DFT results

| Compound | Case | Method | Remark | log10(A_des / s⁻¹) for the gaseous product at 250 °C | log10 of the desorption rate constant of the gaseous product in s⁻¹ at 250 °C |
|---|---|---|---|---|---|
| SiOCH, modeled as methylated amorphous SiO2 with 2.8 Si-CH3 and 1.4 OH per nm² | reaction O-H* + Si2H6 → O-SiH2(SiH3)* + H2, 1.45 nm² cell, gas at 10 Pa | transition-state theory on r2SCAN+rVV10 | not checked against measurements; one patch of a glass that a learned potential made; the slab may have a lower form | 12.5 | 12.9 |